Calculated properties

WC-type niobium(III) nitride; r²SCAN; color coordinate L* 72; CIELAB a* 0.00; color parameter b* -2; CIELAB chroma C* 2
Ca3Cu4Sn4 (Immm); r²SCAN; color coordinate L* 71; CIELAB a* 2; color parameter b* -4; CIELAB chroma C* 5